Calculated properties

Crystal & Space group & Theory & Stiffness matrix element C$_{11}$ [GPa] & Stiffness matrix element C$_{12}$ [GPa] & Stiffness matrix element C$_{13}$ [GPa] & Stiffness matrix element C$_{22}$ [GPa] & Stiffness matrix element C$_{23}$ [GPa] & Stiffness matrix element C$_{33}$ [GPa] \\
\hline
Ca3Zn4Al7 & C2/m & r2SCAN meta-GGA & 133 & 25.7 & 27.2 & 133 & 45.6 & 129 \\